formula	case	functional	remark	result
atomic H on B-precovered Mo(110) (23.2 B/nm²)	simulation cell of 1.12 nm² in the surface plane	RPBE//rev-vdW-DF2	the same calculation in rev-vdW-DF2 missed its lab check on clean surfaces	H2(g)-referenced formation energy -0.57 eV; shift in adsorption energy vs. the clean surface (positive if weaker) 0.01 eV
C2 adsorbed on O-precovered Ru(0001) with 7.9 O atoms per nm²	simulation cell of 1.02 nm² in the surface plane	rev-vdW-DF2	this method missed its lab check on clean surfaces; the layer rearranges into a higher form than its reference, and a lower one may exist	formation energy relative to CH4(g) and H2(g) 4.21 eV; shift in adsorption energy vs. the clean surface (positive if weaker) 1.27 eV